Simulation summary

Task: estimate the DFT-PBEsol result for FeAlO4 (space group P21/c) (remark: not the ground state).
Answer: longitudinal sound speed in the polycrystalline material 9.102 km/s, polycrystalline shear wave velocity 5.041 km/s and θD from elastic constants 806.4 K